phonons alone in PBEsol, at 300 K predicts that Ni$_2$PtGa$_3$ (Cmmm) has an electron mean free path λ (300 K) of 15.1 nm.

LDA gives BeVO2(PO4) (P1) a cell volume per atom of 12 A^3/atom.

r2SCAN gives KTbCr2O8 (P212121) a d$_h$ of 0.0 pC/N and a maximum shear-mode piezoelectric charge coefficient of 15.0 pC/N.

HSE06 predicts that RbMoO$_2$N (Cm) has a calculated VBM–CBM gap of 1.9 eV.